Calculated properties

SeO2 in Pmc21 (-1.5% biaxial strain in the (100) plane) was studied in rev-vdW-DF2 (remark: doubtful: it relaxed to a cell whose proportions differ from the given one's by over 8%), where its 50th-percentile optical transition energy equals 6.250 eV, its strain energy equals 1.635 meV atom⁻¹ and its mean in-plane normal stress in the tension-positive convention equals -0.901 GPa.

Within DFT-HSE06, orthorhombic Nb8Fe in Fmmm (at 2 GPa) is found to have a calculated band gap Eg of 0.00 eV.

Within PET-OMat-S (machine-learned potential), Pd3Co2 in Cmmm is found to have an enthalpy of formation of 0.02 eV atom⁻¹.

Within SevenNet-0 (machine-learned potential), orthorhombic HfZr2C2 in Immm (remark: without LO-TO splitting) is found to have a highest optical phonon frequency at Γ of 639 cm-1.

CaFe4Sb12 skutterudite (spin-polarized, FM) was studied in DFT-PBEsol, where its total magnetic moment per atom equals 0.11 μB/atom.

Within DFT-HSE06, tetragonal CaZnBiSb in I4/mmm ((100) biaxial strain, ε∥ = +1%, ε⊥ = 0) is found to have a calculated band gap Eg of 0.00 eV.

Within MVS, tetragonal NpMn2Si2 in I4/mmm (remark: doubtful) is found to have a total magnetic moment per atom of 0.30 μB/atom.

Within r2SCAN+D4, triclinic C4H6N4O3S2 in P-1 (under biaxial strain of -0.5% in the (100) plane) is found to have a strain energy of 0.039 meV atom⁻¹ and a mean in-plane normal stress in the tension-positive convention of -0.113 GPa.

Within MACE-MPA-0 (machine-learned potential), rhombohedral V2Cr3Ru in R-3m is found to have an enthalpy of formation of 0.05 eV atom⁻¹.

Within DFT (LDA), h-BN in P63/mmc (-3.6% uniaxial strain along [1-100], other dimensions held) is found to have a strain energy of 34.37 meV atom⁻¹ and a stress along the uniaxial loading direction (positive for tension) of -35.62 GPa.

monoclinic Na4IrS4 in C2/m was studied in DFT-r2SCAN (remark: not the ground state), where its atomic volume equals 22.0 Å³ per atom.

Within DFT-r2SCAN, orthorhombic LaRu2Si in Cmcm (at 16 GPa) is found to have a lattice parameter a of 4.184 Å, a length of lattice vector b of 15.75 Å, a unit cell dimension c of 4.206 Å, a ρ of 8.845 g/cc, an average nearest-neighbour interatomic distance of 2.500 Å and a smallest first-neighbour distance of silicon of 2.353 Å.